Simulation summary

When the reaction O-H* + InCp → O-In* + CpH (InCp = (cyclopentadienyl)indium) at a full inhibitor layer of (dimethylamino)trimethylsilane (bound by SiMe3(NMe2) + H* → SiC3H9* + C2H7N; 2.5 per nm²) on amorphous HfO2 with 6.7 OH per nm² (1.19 nm² cell, gas at 10 Pa) is calculated with transition-state theory on ωB97M-V//r2SCAN+rVV10 (remark: not checked against measurements; one patch of a glass that a learned potential made; with estimated vibrations), the log10 of the net rate per site in s⁻¹, ignoring competing reactions (150 °C) is -6.7, the log10 of the net rate per site in s⁻¹, ignoring competing reactions (250 °C) is -5.4 and the log10 of the net rate per site in s⁻¹, ignoring competing reactions (350 °C) is -4.4.